crystal; system; theory; remark; shift of the vacuum level by the adsorbate (relative to the adsorbate-free surface) [eV]
dried amorphous SiO2, with strained, exposed Si and 1.4 free OH per nm²; intact adsorbed XeF2, coverage 0.69 per nm²; r2SCAN on r2SCAN+rVV10 geometries; "one small patch, and a learned potential made the glass; the surface is metastable, as it has a lower form; at best metastable, as a reacted form is lower"; -0.69